Computed values

formula & space group & system & theory & remark & result \\
\hline
gas-phase dissociation LaCp3⁻ → LaCp2⁻ + Cp & - & - & ωB97M-V//ωB97X-D3(BJ) & not checked against measurements; a ground state's spin is unsure; spin-contaminated & dissociation energy at 0 K 4.36 eV \\
gaseous NbFCl & - & name: chlorofluoroniobium & B2GP-PLYP-D3(BJ)//ωB97X-D3(BJ) & not checked against measurements; a ground state's spin is unsure & EA_ad 1.14 eV; vertical electron detachment energy of the anion 1.17 eV \\
InGaZnO$_{4}$ & #10 & interstitial hydrogen complexed with a lithium atom occupying a zinc lattice site, Ga and Zn ordered in rows, charge +1, spin 1/2, about C1 symmetry, nucleus: O with 2 Ga at 1.97 to 1.98 Å and 1 Li at 2.01 Å, with the most spin & DFT-HSE06 & - & ¹⁷O hyperfine coupling (A$_{xx}$ + A$_{yy}$ + A$_{zz}$)/3 -52.3 MHz; ¹⁷O axial hyperfine parameter b with A∥ = a + 2b -121 MHz; C$_{Q}$(¹⁷O) -12.1 MHz; asymmetry parameter η 0.43; Voronoi spin population of the atom 0.788 electrons; N$_{s}$↑ − N$_{s}$↓ in the atom's PAW sphere 0.012 electrons \\
Cl-covered Si(001)-2×1 & - & reaction SiH2(g) + Cl* → SiH2Cl* (insertion in a surface bond) at a surface Ge atom next to Ge, lateral cell area of 2.36 nm² & r2SCAN+rVV10 & - & ΔE$_{ZPE}$ of the intrinsic activation barrier (adsorbed state → TS) 0.00 eV \\
Mo self-adatom on Mo(110) with 25 at.% Ta in the outermost layer & - & - & DFT-PBEsol & not checked against measurements; the added element's arrangement is assumed & surface migration energy by the hopping mechanism, easiest direction 1.132 eV \\
Au adatom on free-standing 1H-WS$_{2}$ monolayer with a WS_3 vacancy cut from the upper face, one W removed with three of its S neighbours & - & relaxed adsorption configuration, approached from below & r2SCAN+rVV10 & - & Bader partial charge of gold -0.14 e; Au magnetic moment (Hirshfeld) 0.01 μB; net spin moment 1 μB; d$_{min}$(Au–W) 2.69 angstrom \\
the reaction AlH(CH2CHCH2)* → Al(CH2CHCH2)* + H* on Al/Ir-terminated IrAl(110) & - & - & r2SCAN+rVV10//rev-vdW-DF2 & this method puts whole depositions too far uphill & reaction energy for separately adsorbed reactants and products -0.13 eV \\
the aqueous cleavage of the Si-Si bond of SiH(SiH3)2-SiH3 (a cluster model of silicon) by water (helped by ethylenediamine) & - & 3 further explicit waters, etchant at 1 mol/L, associative path & ωB97M-V/SMD//B3LYP-D4 & this method missed its lab check & electronic energy ΔE of the product complex referenced to the free reactants -83.4 kJ mol⁻¹ \\
ZrPtGa & #189 & structure optimized with r2SCAN & r2SCAN + Boltzmann transport with a constant mean free path & this method missed its lab check; so anisotropic that a polycrystal's value can lie far from the mean; numerically unsure, as it hardly conducts in one direction & initial slope dρ_H/dB of the ordinary Hall resistivity for B ∥ a at 295 K (negative if electron-like) 0.152 ×10⁻¹⁰ m³/C; ordinary Hall resistivity per unit field ρ$_{H}$/B at 295 K for weak B along c (negative for electron-like conduction) -19.4 ×10⁻¹⁰ m³/C; low-field ordinary Hall constant at 295 K, averaged over field directions (positive if hole-like) -6.37 ×10⁻¹⁰ m³/C \\
amorphous oxide of In and Zn in the atomic ratio 5:1 & - & In atom (bonded to 5 O; 3.29 Å from the defect) at an O vacancy (charge 0; the missing O was bonded to 3 In and 1 Zn; nearest metals In at 1.8 Å, Zn at 2.4 Å, In at 2.6 Å, In at 2.7 Å and In at 3.0 Å) & DFT-r2SCAN & not checked against measurements; a learned potential made the glass; it may ionize in a larger cell; with the core hole its sign may differ & In 1s BE shift (initial state only) vs. mean In BE of the defect-free film 0.28 eV; In 1s binding energy shift in the initial-state approximation, relative to the same atom without the defect 0.02 eV \\
gaseous NbFCl2⁺ & - & doublet, cation of: dichlorofluoroniobium & ωB97X-D3(BJ) & - & zero-point energy 0.132 eV \\
elementary step Mo(NH$_{3}$)Cl* → Mo(NH$_{2}$)Cl* + H* on β-Mo$_{2}$N(001) (Mo/N termination) & - & - & RPBE//rev-vdW-DF2 & this method puts whole depositions too far uphill; the program warned about an electronic state & reaction energy for separately adsorbed reactants and products -0.79 eV \\
Ag & Fm-3m & free-standing 0.73 nm thick (110) film, 5 atomic layers & DFT-r2SCAN & - & DOS at E$_{F}$ 0.265 states/(eV atom) \\
pristine Rh(111) & - & surface Rh atom (bonded to H and 9 Rh; level with the adsorbate-free surface's top heavy atom; one of 6 alike) beside reacted SiH3(NiPr2) (split into C6H14NSi (on Rh) and 3 × H (on Rh)), coverage 1.01 × 10¹⁴ cm⁻² & r2SCAN+rVV10 & other products may be lower & Rh-H bond distance 1.87 angstrom; shortest Rh-Rh bond distance 2.61 angstrom; longest Rh–Rh bond 2.74 angstrom \\
ALD surface step Ni(CH$_{3}$CH(CH$_{3}$)NC(CH$_{3}$)NC(CH$_{3}$)CH$_{3}$)* → Ni* + CH$_{3}$CH(CH$_{3}$)NC(CH$_{3}$)NC(CH$_{3}$)CH$_{3}$* on the Al/Ni-terminated NiAl(110) slab & - & - & optB88-vdW//rev-vdW-DF2 & the same calculation in rev-vdW-DF2 missed its lab check & activation barrier relative to the adsorbed reactant 0.68 eV \\
gas-phase reaction Se(OiPr)2 → Se(OiPr) + OiPr & - & - & a collision-limit estimate on PBE0-D3(BJ) & not checked against measurements & common logarithm of an upper bound on the high-pressure-limit rate constant in s⁻¹ at 200 °C -5.4; common logarithm of an upper bound on the high-pressure-limit rate constant in s⁻¹ at 300 °C -0.9; common logarithm of an upper bound on the high-pressure-limit rate constant in s⁻¹ at 400 °C 2.3 \\
bare Si(100), with buckled dimers (p(2×2)) & - & reaction ZrCl4 → ZrCl3* + Cl* (dissociative adsorption), 1.18 nm² cell & r2SCAN+rVV10 & the saddle covers only a later part of the step & TS bond length of the new Zr-Si bond 2.69 angstrom; TS bond length of the new Cl-Si bond 2.12 angstrom; TS bond length of the scissile Zr-Cl bond 3.37 angstrom \\
pair of neutral In and Ba atoms in vacuum & - & pair energy minus the sum of the isolated-atom energies, lowest state found & scalar-relativistic r2SCAN & not checked against measurements & interaction energy at a separation of 1.4 Å 63.10 eV; interaction energy at a separation of 1.5 Å 44.37 eV; interaction energy at a separation of 1.6 Å 31.30 eV; interaction energy at a separation of 1.8 Å 15.51 eV; interaction energy at a separation of 2 Å 7.497 eV; interaction energy at a separation of 2.2 Å 3.385 eV \\
clean wurtzite ZnO(10$\bar{1}$0) surface & - & top Zn atom (originally bonded to 3 O) carrying 2 Cl (the surface has 2 H on its O atoms), A = 1.34 nm² per surface cell & r2SCAN+rVV10 & - & Bader net atomic charge (NAC) of Zn 1.30 e; Q$_{Bader}$(ligands, total) -1.27 e; distance the Zn atom is displaced outwards 0.56 angstrom; shortest bond distance from the Zn atom to the surface 1.98 angstrom; number of bonds anchoring the zinc atom to the surface that remain 3 \\
Sc- and F-doped o-HfO$_{2}$ (Pca2₁), Sc on 3.12% of cation sites and F on 1.56% of anion sites & - & mechanically free, single Hf$_{31}$ScO$_{63}$F SQS, monodomain, long axis as 1, polarization as 3, sign of P taken from the fluorite reference & r2SCAN+rVV10 & not checked against measurements & stiffness tensor element c$_{44}$ 97 GPa; stiffness tensor element c$_{55}$ 98 GPa; stiffness tensor element c$_{66}$ 139 GPa \\
rearranged configuration of clean monoclinic HfO$_{2}$(001) after Cl-for-O substitution (5.7 O nm⁻², 2 Cl per O) & - & A = 1.05 nm² per surface cell & HSE06//r2SCAN+rVV10 & a rebuilt layer, which a real surface needn't reach & valence band maximum of the slab's upper half relative to vacuum -9.02 eV; LUMO level of the upper half of the slab relative to vacuum -3.39 eV \\
reaction 6 Al(CH3CH(CH2)CH3)3(g) + Ti(N(CH3)2)2Cl2(g) → TiAl2(s) + 2 Al(CH3CH(CH2)CH3)2(N(CH3)2)(g) + 2 Al(CH3CH(CH2)CH3)2Cl(g) + 5 CH3CH(CH3)CH3(g) + 5 CH3C(CH2)CH3(g) & - & - & r2SCAN+rVV10//rev-vdW-DF2 & this method missed its lab check, putting depositions too far uphill & E$_{elec}$(products) − E$_{elec}$(reactants) -0.61 eV; reaction Gibbs energy at 200 °C with all gaseous species at partial pressures of 1 bar -5.80 eV; reaction Gibbs energy at 300 °C with all gaseous species at partial pressures of 1 bar -6.83 eV; reaction Gibbs energy at 400 °C with all gaseous species at partial pressures of 1 bar -7.84 eV \\
VSi$_{2}$ (10$\bar{1}$2) surface & #180 & outer planes as cut: V/VSi/Si/Si2 at depths of 0.0/0.4/0.8/1.2 Å & r2SCAN+rVV10//rev-vdW-DF2 & not checked against measurements & surface formation energy (at mid-range chemical potentials) 3.11 J/m2 \\
surface reaction NH$_{3}$_ads + Br_ads → NH$_{2}$_ads + HBr_ads on Al-terminated Al$_{3}$Ta(110) & - & - & optB88-vdW//rev-vdW-DF2 & not checked against measurements & reaction energy for separately adsorbed reactants and products 1.07 eV \\